Task: estimate the DFT (r2SCAN) result for trigonal Be5CdTe6 (P31m).
Answer: density 5.228 g/cm3, mean nearest-neighbor separation 2.477 Å, a 7.086 Å, c-axis lattice parameter 6.742 Å and average distance from the Be site to its 4 nearest neighbors 2.466 Å

Q: What does vdW-DF2 give for Fr3CsCuBr3 (Amm2)?
A: The mixing enthalpy with respect to Cmmm Fr4CuBr3 and Cmmm Cs4CuBr3 is 0.946 meV/atom.

Q: What does DFT-PBEsol give for trigonal LaHfPt2Ge2 (P-3m1)?
A: The C33 is 156.1 GPa, the C44 is 48.59 GPa, the direction-averaged Drude plasma frequency is 3.637 eV, the intraband plasma energy for polarisation parallel to the basal plane is 3.320 eV, the unscreened plasma frequency along c is 4.199 eV and the direction-averaged resistivity scaling figure of merit (ρ0λ) is 19.89 10⁻¹⁶ Ω m².

Q: What does BEEF-vdW give for tetragonal TiV2Sb (P4_2/mmc)?
A: The volume is 15.9 A^3/atom.

Q: What does r²SCAN+SOC give for Ru2Rh (P63/mmc)?
A: The volume is 13.6 A^3/atom.

Measurements on Al2O3 (C2/m) find a band gap of 7.4 eV (θ).
Q: What does GW (G0W0 from r²SCAN) give for θ-Al2O3?
A: The calculated band-gap energy is 7.64 eV.

Task: estimate the HSE06+BSE result for tetragonal GaAsO4 (I4_1/amd).
Answer: n(589 nm) with excitonic effects 2.042

Q: What does PET-OMAD-S (machine-learned potential) give for tetragonal MgCuP (P4/nmm)?
A: The incompressibility is 93 GPa.

Q: What does PET-OMat-S (machine-learned potential) give for orthorhombic Cs2NaLiTeSe (I2_12_12_1)?
A: The Voigt–Reuss–Hill shear modulus is 7.85 GPa, the isotropic Young's modulus in the Voigt–Reuss–Hill (VRH) scheme is 19.98 GPa, the highest phonon frequency at q = 0 for the cell used in the calculation is 253.4 1/cm, the mixing enthalpy with respect to P-4m2 Cs2NaLiTe2 and P-4m2 Cs2NaLiSe2 is 8.752 meV/atom, the ν_VRH is 0.273 and the vL (polycrystal) is 2.552 km/s.

Q: What does MACE-MPA-0 (machine-learned potential) give for rhombohedral Ti2VMo2 (R-3m)?
A: The lowest Γ-point phonon frequency excluding acoustic modes (imaginary reported as negative) is 169.9 1/cm.

Task: estimate the Stillinger-Weber (force field) result for trigonal Cd3ZnS3Te (P3m1) (+3% biaxial strain in the (0001) plane).
Answer: strain energy per atom 17.24 meV/atom and mean in-plane stress σ∥ (positive = tensile) 3.470 GPa

Q: What does DFT-PBEsol give for tetragonal LiZn2GaO4 (I-42m)?
A: The volume is 11.3 A^3/atom.